Calculated properties

crystal, space group, theory, result
Mg₂CdTe₃, #36, DD-RSH-CAM, computed Eg (DD-RSH-CAM) 3.24 eV
roquesite (CuInS₂), -, HSE06, total magnetic moment per atom 0.00 Bohr magnetons per atom